Simulation summary

Calculations on one additional Ni atom in an sp²-bonded amorphous BN network (charge +2, mean over cells' lowest sites) with DFT-r2SCAN (remark: this method missed its lab check; the glass is a bond-switching model) yield a distance from Ni to its nearest atom of 1.95 Å. Calculations on Ni on Si's site at the Si core of the basal 90° Shockley partial in SiC (P63mc) (4H polytype, Burgers vector 1/3⟨1-100⟩, line along ⟨11-20⟩, glide plane (0001), core structure: glide set, with the single-period reconstruction, one defect per 12.3 Å of line) with DFT-r2SCAN yield a distance from Ni to its nearest atom (in the bulk, charge -1) of 1.97 Å, a Löwdin charge of Ni (in the bulk, charge -1) of 1.12 e and a Hirshfeld moment of Ni (in the bulk, charge -1) of 1.58 μB. With DFT-r2SCAN, we obtain for interstitially incorporated Ni in amorphous GeS₂ (charge -1, mean over cells' lowest sites) (remark: this method missed its lab check; a learned potential made the glass; the guest binds to a flaw of the glass in some cells) a distance from Ni to its nearest atom of 2.17 Å. Calculations on Ni_Ga at the P-core Lomer edge dislocation in GaP (#216) (Burgers vector 1/2⟨110⟩, line along ⟨110⟩, glide plane (001), core structure: 5/7 ring, one defect per 15.4 Å of line) with DFT-r2SCAN (remark: the crystal between the cell's cores is strongly sheared) yield a distance from Ni to its nearest atom (in the bulk, charge -1) of 2.27 Å, a Löwdin charge of Ni (in the bulk, charge -1) of 0.83 e and a Hirshfeld moment of Ni (in the bulk, charge -1) of 1.23 μB. Calculations on an extra Ni atom in amorphous Al2SiO5 (charge +3, mean over cells' lowest sites) with DFT-r2SCAN (remark: this method missed its lab check; a learned potential made the glass) yield a distance from Ni to its nearest atom of 1.83 Å. With DFT-r2SCAN, we obtain for an Ni atom dissolved interstitially in amorphous SiOCN with 11% H content (charge 0, mean over cells' lowest sites) (remark: this method missed its lab check; the glass is a bond-switching model) a distance from Ni to its nearest atom of 1.88 Å. With DFT-r2SCAN, we obtain for interstitially incorporated Ni in amorphous Al₃O₃N (charge 0, mean over cells' lowest sites) (remark: this method missed its lab check; a learned potential made the glass) a distance from Ni to its nearest atom of 1.88 Å. Calculations on Ni interstitial at the As core of the vacancy-type Frank partial in GaAs (#216) (Burgers vector 1/3⟨111⟩, line along ⟨110⟩, fault plane (111), lowest core structure found, one defect per 16.0 Å of line) with DFT-r2SCAN yield a distance from Ni to its nearest atom (at the core, charge +1) of 2.27 Å, a Löwdin charge of Ni (at the core, charge +1) of 0.63 e, a Hirshfeld moment of Ni (at the core, charge +1) of 0.67 μB, a distance of its best site from the core's centre (charge +1) of 0.6 Å and an excess Voronoi volume of its best site in the clean core (charge +1) of 9.3 %.